formula; space group; functional; result
C14H28N2O8; P-1; r²SCAN+rVV10; "average C Bader charge 0.59 e; average H Bader charge 0.15 e; average O Bader charge -1.27 e; average N Bader charge -1.11 e"
Cu3Ag; C2/m; r2SCAN; volume per atom 13.0 Å³/atom